In2Ga5N7 (space group I-4m2) was studied in SevenNet-0+D3(BJ) (machine-learned potential), where its volume equals 13 Å³ per atom.

Mn₂Co₄GeSb (space group R-3m) (-3% biaxial strain in the (0001) plane) was studied in PET-OMat-S (machine-learned potential), where its volume equals 12 Å³ per atom.

IrIn₂ (space group Fddd) (+1.6% biaxial strain in the (010) plane) was studied in SevenNet-0 (machine-learned potential), where its volume equals 21 Å³ per atom.

Within MACE-MPA-0 (machine-learned potential), Hg₂SeTe (space group Amm2) is found to have a volume of 29 Å³ per atom.